DFT (PBEsol) predicts that CuAu-ordered GaSb0.5As0.5 (under biaxial strain of +1.6% in the (100) plane) (remark: without LO-TO splitting) has a highest zone-center phonon of 238 cm⁻¹.
RPBE predicts that BaFe2PbO6 [P4/mmm] (under biaxial strain of -2.4% in the (001) plane) has a density of states within about 0.2 eV of the Fermi level of 0.259 states/eV per atom, a spin polarisation near the Fermi level of -10.08 % and a largest spin moment on one atom of 2.831 μB.
DFT (r2SCAN) gives ordered Sn0.25Si0.75C [P-43m] ([111] axis strained by -3.6%, remaining dimensions unchanged) a static dielectric constant of 10.8.
PBE+D3(BJ) gives CdI2-type HfS2 a lowest optical phonon at the zone centre (negative if imaginary) of 156.7 cm⁻¹.
DFT (PBEsol) predicts that Ir2PtNiSi4 [Pm] has a density of states within about 0.2 eV of the Fermi level of 0.243 states/eV per atom.
WC predicts that MgZrH6 [R-3m] (remark: doubtful: the k-mesh, or the interpolation on it, may be too coarse) has a density of states within about 0.2 eV of the Fermi level of 0.040 states/eV per atom.
DFT (r2SCAN) predicts that PbHfO3 [P4mm] has a formation energy of -2.75 eV per atom.
PET-MAD-S 1.6+D3(BJ) (machine-learned potential) predicts that W2Mo2S5Se3 [P3m1] (under biaxial strain of +2.4% in the (0001) plane) has a volume of 19.6 Å³ per atom.
HSEsol predicts that ordered Ga0.5Al0.5N [P4/mmm] has a calculated smallest direct gap of 3.571 eV.
PET-OMat-S (machine-learned potential) predicts that PtPdSi2 [P21/m] (-1.5% uniaxial strain along [100]) has a volume of 15.1 Å³ per atom.
DFT (PBE) predicts that FeNiTi2O6 [R3] (-1% biaxial strain in the (0001) plane) has a strain normal to the (0001) plane of 1.413 %.
DFT (PBEsol) gives NbMo2 [P-3m1] (+1.2% biaxial strain in the (0001) plane) (remark: doubtful) a mean Fermi velocity of 7.473 10⁵ m/s and an energy relative to the unstrained cell of 5.066 meV/atom.